Simulation summary

tetragonal AlCa2Sr (110) [P4/mmm], t_film = 5.3 Å | LDA | electron work function: 2.0 eV
Ti2NbRu6Al3 [P-3m1], (10-10) surface, 11.1 Å film | HSE06 | electron work function: 4.2 eV
hexagonal IrRu3 (11-20) [P-6m2], t_film = 4.0 Å | HSE06 | electron work function: 4.5 eV
orthorhombic In2PdZr (001) [Cmcm], t_film = 10.4 Å | MS1 | electron work function: 4.1 eV